HISS run on triclinic Hf5Ti3C2N4 (P1) (remark: doubtful: it includes the strain energy of another functional's geometry) finished: energy relative to the composition-weighted average of Hf4CN2 and Ti4CN2 in their P1 forms = 47.56 meV per atom
BEEF-vdW run on triclinic Hf3Ti5C2N4 (P1) (remark: doubtful: it includes the strain energy of another functional's geometry) finished: energy relative to the composition-weighted average of Hf4CN2 and Ti4CN2 in their P1 forms = 20.45 meV per atom